DFT results

* C₂₂H₂₈Br₂N₄O₂PtS₂ (P1̄): r²SCAN+rVV10 C 2p orbital occupancy per atom 2.8, carbon 2p band centre (filled states only, valence band top at zero) -5.10 eV, O 2p orbital occupancy per atom 4.6, oxygen 2p band centre (filled states only, valence band top at zero) -3.86 eV, S 3p orbital occupancy per atom 4.2, sulfur 3p band centre (filled states only, valence band top at zero) -2.67 eV
* LaYMo₂O₈ (I4̄): r²SCAN+U energy separation to the next valence band of the same spin 0.33 eV